Simulation summary

| compound | space group | system | functional | bond distance r_Si–C (bond with the largest elongation, shear strain 17.5%) [angstrom] | bond distance r_Si–C (bond with the largest elongation, shear strain 21%) [angstrom] | bond distance r_Si–C (bond with the largest elongation, shear strain 24.5%) [angstrom] | bond distance r_Si–C (bond with the largest elongation, shear strain 25.7%) [angstrom] | bond distance r_Si–C (bond with the largest elongation, shear strain 26.2%) [angstrom] | bond distance r_Si–C (bond with the largest elongation, shear strain 27.1%) [angstrom] |
|---|---|---|---|---|---|---|---|---|---|
| SiC | #216 | under (110)[001] shear, all other stress components relaxed | r2SCAN | 2.036 | 2.090 | 2.160 | 2.204 | 2.222 | 2.257 |